We ran PET-OMAD-S (machine-learned potential) on BeCd2S3 [I-4m2] and found that its elastic constant C44 is 30.30 GPa, its polycrystalline Poisson's ratio ν (Hill average) is 0.340, its polycrystalline longitudinal sound velocity is 4.823 km s⁻¹, its S-wave velocity of the polycrystalline material is 2.373 km s⁻¹ and its Debye temperature ΘD from the average sound velocity is 288.9 K.
When WPt4Al3 [P4/mmm] is calculated with EAM (force field) (remark: doubtful: it relaxed to a cell whose proportions differ from the given one's by over 8%), the elastic constant C44 is 60.66 GPa, the polycrystalline Poisson's ratio ν (Hill average) is 0.378, the polycrystalline longitudinal sound velocity is 4.179 km s⁻¹, the S-wave velocity of the polycrystalline material is 1.849 km s⁻¹ and the Debye temperature ΘD from the average sound velocity is 249.6 K.
We ran DFT-PBEsol on Sc2RuNi [P4/mmm] and found that its elastic constant C44 is 53.97 GPa, its isotropically averaged Drude plasma energy is 4.284 eV, its unscreened plasma energy in the basal plane is 3.845 eV, its free-carrier plasma energy in the c direction is 5.050 eV, its direction-averaged ρλ is 16.04 10⁻¹⁶ Ω m² and its (ρλ)_ab is 18.43 10⁻¹⁶ Ω m².
We ran PET-MAD-S 1.6+D3(BJ) (machine-learned potential) on NaCuAl2Se4 [I-4] and found that its elastic constant C44 is 22.81 GPa, its polycrystalline Poisson's ratio ν (Hill average) is 0.353, its polycrystalline longitudinal sound velocity is 4.378 km s⁻¹, its S-wave velocity of the polycrystalline material is 2.087 km s⁻¹ and its Debye temperature ΘD from the average sound velocity is 244.0 K.
When LiBaZnF6 [P312] is calculated with DFT-PBEsol, the elastic constant C44 is 29.54 GPa, the polycrystalline Poisson's ratio ν (Hill average) is 0.342, the polycrystalline longitudinal sound velocity is 4.271 km s⁻¹, the S-wave velocity of the polycrystalline material is 2.094 km s⁻¹ and the Debye temperature ΘD from the average sound velocity is 287.4 K.
We ran MACE-MPA-0 (machine-learned potential) on Ta2Nb3VC6 [P3m1] and found that its elastic constant C44 is 219.7 GPa, its polycrystalline Poisson's ratio ν (Hill average) is 0.261, its polycrystalline longitudinal sound velocity is 7.795 km s⁻¹, its S-wave velocity of the polycrystalline material is 4.436 km s⁻¹ and its Debye temperature ΘD from the average sound velocity is 660.7 K.
We ran MACE-MPA-0 (machine-learned potential) on MgCdZn3S5 [R3m] and found that its elastic constant C44 is 20.58 GPa, its polycrystalline Poisson's ratio ν (Hill average) is 0.326, its polycrystalline longitudinal sound velocity is 5.036 km s⁻¹, its S-wave velocity of the polycrystalline material is 2.562 km s⁻¹ and its Debye temperature ΘD from the average sound velocity is 305.2 K.
When LaRhSi [P4/nmm] is calculated with PET-OMat-S (machine-learned potential), the elastic constant C44 is 26.99 GPa, the polycrystalline Poisson's ratio ν (Hill average) is 0.228, the polycrystalline longitudinal sound velocity is 4.118 km s⁻¹, the S-wave velocity of the polycrystalline material is 2.444 km s⁻¹ and the Debye temperature ΘD from the average sound velocity is 290.4 K.
We ran PET-MAD-S 1.6 (machine-learned potential) on La2Zn2AsSbO2 [P4mm] and found that its elastic constant C44 is 24.26 GPa, its polycrystalline Poisson's ratio ν (Hill average) is 0.303, its polycrystalline longitudinal sound velocity is 3.990 km s⁻¹, its S-wave velocity of the polycrystalline material is 2.122 km s⁻¹ and its Debye temperature ΘD from the average sound velocity is 259.2 K.
When MgYPt2 [P4/mmm] is calculated with PET-MAD-S 1.6 (machine-learned potential), the elastic constant C44 is 46.99 GPa, the polycrystalline Poisson's ratio ν (Hill average) is 0.347, the polycrystalline longitudinal sound velocity is 3.668 km s⁻¹, the S-wave velocity of the polycrystalline material is 1.776 km s⁻¹ and the Debye temperature ΘD from the average sound velocity is 224.2 K.
When TiNb2Ga [P42/mmc] is calculated with MACE-MPA-0 (machine-learned potential), the elastic constant C44 is 51.40 GPa, the polycrystalline Poisson's ratio ν (Hill average) is 0.301, the polycrystalline longitudinal sound velocity is 5.260 km s⁻¹, the S-wave velocity of the polycrystalline material is 2.805 km s⁻¹ and the Debye temperature ΘD from the average sound velocity is 362.2 K.
When SrHf2Pt2 [I4/mmm] is calculated with PET-OMat-S (machine-learned potential), the elastic constant C44 is 36.94 GPa, the polycrystalline Poisson's ratio ν (Hill average) is 0.318, the polycrystalline longitudinal sound velocity is 3.591 km s⁻¹, the S-wave velocity of the polycrystalline material is 1.855 km s⁻¹ and the Debye temperature ΘD from the average sound velocity is 215.0 K.
When Zr5Co [P4/mmm] is calculated with PET-OMat-S (machine-learned potential), the elastic constant C44 is 31.77 GPa, the polycrystalline Poisson's ratio ν (Hill average) is 0.358, the polycrystalline longitudinal sound velocity is 4.426 km s⁻¹, the S-wave velocity of the polycrystalline material is 2.083 km s⁻¹ and the Debye temperature ΘD from the average sound velocity is 253.8 K.
When Y3Fe2Zn [P4/mmm] is calculated with MACE-MPA-0 (machine-learned potential) (remark: doubtful: it relaxed to a cell whose proportions differ from the given one's by over 8%), the elastic constant C44 is 31.26 GPa, the polycrystalline Poisson's ratio ν (Hill average) is 0.225, the polycrystalline longitudinal sound velocity is 3.969 km s⁻¹, the S-wave velocity of the polycrystalline material is 2.364 km s⁻¹ and the Debye temperature ΘD from the average sound velocity is 281.9 K.
When CdZnO2 [P-4m2] is calculated with DFT-PBEsol, the elastic constant C44 is 35.90 GPa, the polycrystalline Poisson's ratio ν (Hill average) is 0.406, the polycrystalline longitudinal sound velocity is 4.993 km s⁻¹, the S-wave velocity of the polycrystalline material is 1.987 km s⁻¹ and the Debye temperature ΘD from the average sound velocity is 278.8 K.
We ran DFT-PBEsol on PdNiIn2 [Fm-3m] and found that its elastic constant C44 is 58.48 GPa, its polycrystalline Poisson's ratio ν (Hill average) is 0.385, its polycrystalline longitudinal sound velocity is 4.245 km s⁻¹, its S-wave velocity of the polycrystalline material is 1.838 km s⁻¹ and its Debye temperature ΘD from the average sound velocity is 244.6 K.